DFT results

| Compound | Space group | System | Theory | Remark | Result |
|---|---|---|---|---|---|
| clean C54-TiSi₂(001) | - | surface Si atom (bonded to Si and 4 Ti, and to C of the adsorbate; level with the adsorbate-free surface's top heavy atom) beside reacted hexafluorobutadiene (split into C4F3 (on Si and Ti) and 3 × F (on Ti)), θ = 0.64 nm⁻² | r²SCAN on r²SCAN+rVV10 geometries | the thin slab distorts; the surface is metastable, as it has a lower form; other products may be lower | Si Bader charge (ground state) 0.21 e; atoms-in-molecules (AIM) charge on Si with the core vacancy present and its charge counted -0.36 e |
| alpha-quartz SiO₂ | P3₂21 | (C_{Si}–Cuᵢ) defect complex, in the q = +1 charge state | r2SCAN meta-GGA | - | avg. Bader charge (2 Si sites, 3.6 Å from defect center) 3.26 e; avg. Bader charge (2 Si sites, 3.7 Å from defect center) 3.25 e; atoms-in-molecules (AIM) charge of one silicon atom 4.1 Å from the defect's center 3.25 e |
| p(2×2) asymmetric-dimer reconstruction of clean Si(100) | - | surface Si atom (bonded to 3 Si, and to C of the adsorbate; 0.4 Å below the adsorbate-free surface's top heavy atom) beside intact adsorbed acetone, θ = 0.85 nm⁻² | r²SCAN on r²SCAN+rVV10 geometries | - | Si Bader charge (ground state) 0.51 e; atoms-in-molecules (AIM) charge on Si with the core vacancy present and its charge counted -0.90 e |
| 4H-SiC | - | (Cl_{C}–Fᵢ) defect complex, 4H polytype, 0 charge state, C site with 4 Si neighbors at 1.88–1.90 Å | r2SCAN meta-GGA | - | avg. Bader charge (2 Si sites, 3.1 Å from defect center) 2.74 e; atoms-in-molecules (AIM) charge of one carbon atom 3.1 Å from the defect's center -2.70 e; atoms-in-molecules (AIM) charge of one carbon atom 3.2 Å from the defect's center -2.73 e; atoms-in-molecules (AIM) charge of one carbon atom 3.6 Å from the defect's center -2.71 e; avg. Bader charge (2 C sites, 3.7 Å from defect center) -2.74 e; atoms-in-molecules (AIM) charge of one carbon atom 3.9 Å from the defect's center -2.75 e |